1. Ti at the coincidence interface of Mo(110) with Ti-terminated TiN(111), one solute atom per 0.98 nm², with TiN strained 0.2% and -2.7% to fit a 14:13 surface-cell match at 0.8° rotation: PBEsol (remark: the same calculation in r2SCAN missed its lab check; an idealized interface, with no sites tried inside the TiN) Rice-Wang embrittlement energy per solute atom, signed negative for embrittlers and positive for cohesion enhancers, solute ending up on the TiN fracture surface 1.65 eV
2. Si substituting on the Al site at the (211) twin interface in the θ phase CuAl2, solute coverage of one atom per 0.74 nm²: r2SCAN (remark: not checked against measurements) change in Griffith work of interfacial separation per solute atom (Rice-Wang, negative if embrittling), solute at the energetically preferred site on either fracture surface -0.07 eV, ΔW_sep (solute at its lowest-energy fracture-surface site) -0.02 J/m^2, surface segregation energy from a substitutional site in bulk CuAl2, solute at its most stable site on either fracture surface (negative if bound) -0.17 eV